Calculated properties

ordered Cd0.5Zn0.5Te [#156], +1.5% uniaxial strain along [11-20]; PBEsol; frequency of the lowest Γ-point optical mode (negative values denote imaginary frequencies) 32.44 cm^-1
rock salt TiN; GFN1-xTB (tight binding); arithmetic mean of the Voigt and Reuss shear moduli 101.3 GPa; isotropic Young's modulus in the Voigt–Reuss–Hill (VRH) scheme 265.7 GPa; elastic stiffness c11 369.2 GPa; elastic stiffness c12 167.2 GPa; elastic stiffness c44 101.5 GPa [expt.: shear modulus = 173 GPa (Brillouin scattering), Young's modulus = 350 GPa, C11 = 625 GPa (cubic), C12 = 165 GPa (cubic), C44 = 163 GPa (cubic)]
CuSnO2 [#74], +2% biaxial strain in the (100) plane; PBEsol; average DOS within approximately ±0.2 eV of the Fermi level 0.456 states/eV per atom; spin polarization P close to the Fermi level 8.62 %; maximum site-projected spin moment 0.201 Bohr magnetons; strain energy 3.622 meV/atom; direction-averaged in-plane stress σ_ip (positive for tension) 1.954 GPa
ordered Sr0.75Ca0.25Se [#65]; r2SCAN (remark: doubtful: it includes the strain energy of another functional's geometry); enthalpy of formation -2.35 eV atom⁻¹
In2GaN2As [P3m1], -2% uniaxial strain along [0001]; PBE+D3; strain energy 3.282 meV/atom; applied uniaxial stress (σ > 0 for tension) -2.837 GPa
Mn2Pd [#164]; PBE (remark: doubtful); enthalpy of formation 0.17 eV atom⁻¹
Sn4Pb4C5Ge3 [#156]; r2SCAN (remark: doubtful: it includes the strain energy of another functional's geometry); enthalpy of formation 0.94 eV atom⁻¹
Si3Ge2Sn [#156], +3.6% biaxial strain in the (0001) plane; PET-OMat-S (machine-learned potential); cell volume per atom 25.3 Å^3/atom
WTiSe4, 2D slab; MACE-MPA-0 (machine-learned potential); frequency of the lowest Γ-point optical mode (negative values denote imaginary frequencies) 86.74 cm^-1
ordered In0.5Ga0.5P [#26]; PBE; cell volume per atom 23.5 Å^3/atom
LaTiAl2O6 [#155]; PBE (remark: without LO-TO splitting); highest Γ-point phonon frequency 744 cm^-1
LaMnZn2 [#123], spins ferromagnetic; PBEsol; average DOS within approximately ±0.4 eV of the Fermi level 0.778 states/eV per atom; spin polarization P close to the Fermi level -15.19 %; maximum site-projected spin moment 3.328 Bohr magnetons
ordered CdSe0.75Te0.25 [#156], -1.5% uniaxial strain along [0001]; r2SCAN; strain energy 1.187 meV/atom; applied uniaxial stress (σ > 0 for tension) -0.823 GPa
CsCl-type CoSi; LDA; magnetic moment per atom 0.09 μB per atom
YbReMnSb2 [P3m1], at 1 GPa; PBE; ΔV/V_0 -1.338 %
Ta5AlC6 [#47]; PBE; cell volume per atom 11.0 Å^3/atom